First-principles data

Q: What does PET-OMAD-S (machine-learned potential) give for a neutral Sc monovacancy in Pd₃Sc₂Mg (space group P4/mmm) (24-atom cell, chemical potentials of the pure elements)?
A: The formation energy is 2.76 eV.

Task: estimate the PET-MAD-S 1.6 (machine-learned potential) result for a neutral Pt monovacancy (site 1 of 4) in Ga₂Pt₉Ta (space group P4/mmm) (24-atom cell, chemical potentials of the pure elements).
Answer: formation energy 1.80 eV

Task: estimate the DFT-LDA result for a neutral Bi monovacancy (next to 8 Bi and 4 La) in Bi₆LaCa (space group P4/mmm) (32-atom cell, chemical potentials of the pure elements) (remark: doubtful: it includes the strain energy of another functional's geometry).
Answer: formation energy 0.91 eV

Q: What does DFT-LDA give for a neutral native Hg interstitial in HgCa₂Br₆ (space group C2/m) (27-atom cell, chemical potentials of the pure elements) (remark: doubtful: it includes the strain energy of another functional's geometry)?
A: The formation energy is 0.64 eV.

Task: estimate the PET-OMat-S (machine-learned potential) result for a neutral As-on-Sb antisite (site 2 of 3) in In7GaAs5Sb3 (space group Pm) (32-atom cell, from the pure elements).
Answer: formation energy -0.28 eV

Task: estimate the r²SCAN result for a neutral In vacancy in Zr2TiIn (space group P4/mmm) (32-atom cell, from the pure elements).
Answer: formation energy 3.73 eV

Task: estimate the HSE result for a neutral Mg monovacancy (next to 4 Mg, 8 Rh and 2 Si) in Rh₃Mg₂Si (space group Cmmm) (36-atom cell, chemical potentials of the pure elements) (remark: doubtful: it includes the strain energy of another functional's geometry).
Answer: formation energy 3.33 eV

Task: estimate the DFT-LDA result for a neutral Ga vacancy (site 2 of 7) in Ga7P3AsSb3 (space group P1) (42-atom cell, from the pure elements) (remark: doubtful: it includes the strain energy of another functional's geometry).
Answer: formation energy 2.85 eV